Computed values

Compound & Case & Functional & Remark & Ga 1s BE shift (initial state only) vs. mean Ga BE of the defect-free film [eV] & Ga 1s BE shift (initial state only, same atom, defective minus pristine) [eV] \\
\hline
amorphous Ga2O3 & Ga atom (bonded to 6 O; 3.44 Å from the defect) at an O vacancy holding two H (charge 0; as two H on metals; the missing O was bonded to 3 Ga; nearest metals Ga at 1.8 Å, Ga at 1.9 Å, Ga at 2.0 Å, Ga at 2.8 Å and Ga at 3.2 Å) & r2SCAN & not checked against measurements; a learned potential made the glass; with the core hole its sign may differ & -0.64 & -0.03 \\